crystal, case, functional, remark, workfunction [eV]
MoS4W, "two-dimensional (2D) nanosheet, uniaxially strained in-plane by +0.5%, normal to a shortest lattice vector", PBE+SOC, -, 5.66
CuO2Sn, two-dimensional (2D) nanosheet, LDA, doubtful, 5.46
In2STe2, sheet, GGA-PBE, doubtful, 5.66
S2Se2SnTi, two-dimensional (2D) nanosheet, GGA-PBE, doubtful, 5.97
MoReSe4, "sheet, -1.5% biaxial strain in its plane", PW91, -, 4.29
TiGePTe2, "sheet, +1% biaxial strain in its plane", GGA-PBEsol, doubtful, 4.99
Re2SSe3, "two-dimensional (2D) nanosheet, cell parameters taken from Ta2Se3S", revPBE, doubtful, 4.61
STaTe, two-dimensional (2D) nanosheet, GGA-PBE, doubtful, 4.12